Simulation summary

With r2SCAN+rVV10 shifted to the HSE06 gap, we obtain for K2CaCeSe4 (P2/m, monoclinic) a refractive index extrapolated to infinite wavelength of 2.29, a high-frequency dielectric constant of 5.26, an optical constant n at 589 nm of 2.65, a long-wavelength birefringence of 0.227, a Δn at 589 nm of 0.455 and an energy at which direct absorption first reaches 1 per micrometre of 2.16 eV.

Calculations on Zr3Cu3Al2 (P-62m, hexagonal) with DFT-r2SCAN yield a R at λ = 450 nm of 50 %, a R at λ = 550 nm of 55 %, a R at λ = 633 nm of 50 % and a R at λ = 650 nm of 49 %.

Calculations on CsAuBr2 (R-3m) with DFT-HSE06 yield a calculated E_gap of 4.48 eV.

With r2SCAN+rVV10, we obtain for Rb4NiAs2 (R-3m) a calculated E_gap of 0.86 eV.